Simulation summary

AuRhTi<sub>2</sub> (P4/mmm, #123)
functional: r²SCAN
field gradient Vzz (Au): -6.58 ×10²¹ V/m²
field gradient's asymmetry (Au): 0.00
quadrupole coupling size (Au): 87.1 MHz
highest NQR line (Au): 43.5 MHz

Pt<sub>2</sub>Pd<sub>3</sub>Rh (P4/mmm, #123)
functional: r²SCAN
field gradient Vzz (Pt): -0.65 ×10²¹ V/m²
field gradient's asymmetry (Pt): 0.00

AuBa<sub>2</sub>Si (Cmcm, #63)
functional: r²SCAN
field gradient Vzz (Au): 6.65 ×10²¹ V/m²
field gradient's asymmetry (Au): 0.82
quadrupole coupling size (Au): 87.9 MHz
highest NQR line (Au): 48.7 MHz

IrRuYSi<sub>2</sub> (I-4m2, #119)
functional: r²SCAN
field gradient Vzz (Ru): 1.37 ×10²¹ V/m²
quadrupole coupling size (Ru): 15.3 MHz
highest NQR line (Ru): 4.58 MHz

Sr2Pd4AuGa3 (P-4m2)
functional: r²SCAN
field gradient Vzz (Au): 6.17 ×10²¹ V/m²
field gradient's asymmetry (Au): 0.00

Al<sub>2</sub>Ir<sub>3</sub>La (P6/mmm, #191)
functional: r²SCAN
field gradient Vzz (Ir): -19.4 ×10²¹ V/m²
field gradient's asymmetry (Ir): 0.92

Pd5Pt2Cu4 (C2/m)
functional: r²SCAN
field gradient Vzz (Pt): -1.99 ×10²¹ V/m²
field gradient's asymmetry (Pt): 0.35

PtRhLa<sub>2</sub> (Amm2, #38)
functional: r²SCAN
field gradient Vzz (Pt): 18.0 ×10²¹ V/m²
field gradient's asymmetry (Pt): 0.27

AuBaS<sub>6</sub> (P-1, #2)
functional: r2SCAN+rVV10
field gradient Vzz (Au): 27.9 ×10²¹ V/m²
field gradient's asymmetry (Au): 0.37

YHgTc2O8 (P-3m1)
functional: r2SCAN+rVV10
field gradient Vzz (Tc): 0.09 ×10²¹ V/m²
quadrupole coupling size (Tc): 0.267 MHz
highest NQR line (Tc): 0.045 MHz

Al<sub>7</sub>Au<sub>3</sub>Y (R-3c, #167)
functional: r²SCAN
field gradient Vzz (Au): -6.07 ×10²¹ V/m²
field gradient's asymmetry (Au): 0.83
quadrupole coupling size (Au): 80.3 MHz
highest NQR line (Au): 44.5 MHz

Mg4Ag3Au2 (C2/m)
functional: r²SCAN
field gradient Vzz (Au): -3.08 ×10²¹ V/m²
field gradient's asymmetry (Au): 0.32
quadrupole coupling size (Au): 40.7 MHz
highest NQR line (Au): 20.7 MHz